Computed values

When an In atom (bonded to 5 O; to 4 O without the defect; 2.63 Å from the defect) at interstitial H (charge -1; as a hydroxyl; nearest metals Zn at 2.2 Å, Zn at 2.3 Å, In at 2.5 Å, In at 2.6 Å and In at 2.7 Å) in melt-quenched amorphous InGaZnO$_{4}$ (quench rate 270 K/ps) is calculated with r2SCAN meta-GGA (remark: not checked against measurements; a learned potential made the glass; metals trap two of the electrons, and in HSE06 such forms are almost never as stable as charge +1; includes a lasting rearrangement of the glass; without the cell's charged background, about 0.2 eV higher per unit of positive charge; with the core hole its sign may differ), the initial-state In 1s core-level shift (CLS) from the mean In binding energy in the defect-free film is -0.16 eV and the change in the atom's initial-state In 1s binding energy on introducing the defect is -0.29 eV.